Simulation summary

| formula | symmetry | system | theory | remark | result |
|---|---|---|---|---|---|
| intermediate in the aqueous cleavage of the Si-C bond of Si(OH)3-C≡CH (a cluster model of a low-k film, as made or after a plasma) by OH⁻ | - | 3 further explicit waters, etchant at 1 mol/L, associative path; at this point: adduct | B3LYP-D4/C-PCM | - | Si(central)–C(leaving) bond length 1.948 Å |
| P impurity at the hcp Ru (11-21)[1-100] symmetric tilt GB | - | substituting for Ru, 1.19 solute atoms per nm² | PBEsol + Landauer transport | the same calculation in r2SCAN missed its lab check on pure metals' clean boundaries; may not be converged | solute-induced increase in specific grain boundary resistance 0.107 fΩ m²; specific resistance (resistance × area) 0.505 fΩ m²; mean electron reflectance 44.1 %; ballistic Landauer conductance per unit area 0.8727 ×10¹⁵ S/m² |
| diamond cubic Si | Fd-3m | Au on Si's site next to interstitial H, charge -1, spin 1/2, about C1 symmetry, nucleus: Si with 3 Si at 2.31 to 2.36 Å, 1 Au at 2.43 Å and 1 H at 2.55 Å, 3.91 Å from the atom with the most spin | DD-PBE0 on HSE06 geometries | the isotropic part lacks core polarization | ²⁹Si Fermi contact term -61.9 MHz; anisotropic ²⁹Si hyperfine constant b (A∥ = a + 2b) -18.2 MHz |
| amorphous SiO2 with 4.1 OH per nm² | - | dimethylbis(methylcyclopentadienyl)hafnium adsorbed on a full inhibitor layer of bis(dimethylamino)dimethylsilane (bound by SiMe2(NMe2)2 + H* → SiC4H12N* + C2H7N; 2.1 per nm²), less one molecule per cell,, 1.45 nm² cell | r2SCAN+rVV10 | not checked against measurements; one patch of a glass that a learned potential made; the reference layer relaxed to a lower form; the slab has a lower form | energy change on adsorption of the intact molecule (negative if bound) -0.87 eV |
| Si–N bond rupture upon HCl attack on the silicon nitride model compound Si(OH)3-NHSiH3 in aqueous media | - | 3 further explicit waters, etchant at 1 mol/L, its parts already together, an alternative to the lowest path found, direct path with no adduct | ωB97M-V/C-PCM//B3LYP-D4 | this method missed its lab check; ωB97M-V's Si-N barriers are far below those from measured etch rates | ΔG‡ at 25 °C (maximum rise in G from the reactants or any prior minimum) 45.9 kJ mol⁻¹ |
| 3C-SiC | F-43m | interstitial N, in its lowest form at each charge | HSE | the spin is unsure; not checked against measurements | defect level E(+2/+1) − E_v, hydrostatic strain with ΔV/V₀ = -1.5% 0.377 eV; defect level E(+2/+1) − E_v, hydrostatic strain with ΔV/V₀ = +1.5% 0.369 eV; charge transition level ε(+2/+1) relative to the VBM at -2% biaxial strain in the (001) plane, most favorable defect orientation 0.203 eV; charge transition level ε(+2/+1) relative to the VBM at +2% biaxial strain in the (001) plane, most favorable defect orientation 0.030 eV; CTL (+2/+1) from the valence band edge at -1% strain, [110] uniaxial loading, most favourable orientation 0.277 eV; CTL (+2/+1) from the valence band edge at +1% strain, [110] uniaxial loading, most favourable orientation 0.283 eV |
| aqueous cleavage of the Ge-Ge bond of GeH2(GeH3)-GeH3 (a cluster model of germanium) by acid hydrolysis with H3O⁺ | - | 3 further explicit waters, etchant at 1 mol/L, direct path with no adduct | ωB97M-V/C-PCM//B3LYP-D4 | this method missed its lab check | Gibbs energy change ΔG for forming the prereaction complex from the separated reactants at 25 °C 59.1 kJ mol⁻¹; G(TS) − G(separated reactants) at 25 °C for forming Ge-O, breaking Ge-Ge and transferring 2 H 205.5 kJ mol⁻¹; Gibbs free energy of the product complex relative to the separated reactants at 25 °C 67.9 kJ mol⁻¹ |
| H2O/2OH defect from one additional water molecule in amorphous In-Ga-Zn-O (cation composition 4:2:3) | - | at a site beside a void where it rests at charge 0 as two hydroxyls, with O bonded to Zn at 1.93 Å, Ga at 1.96 Å, and O bonded to Ga at 1.92 Å, Zn at 1.97 Å, In at 2.44 Å | HSE06 (relaxed in HSE06) | a learned potential made the glass; not checked against measurements, and a related check on crystals missed; one site in one model | energy difference ΔE (two hydroxyls minus intact molecule) -0.84 eV |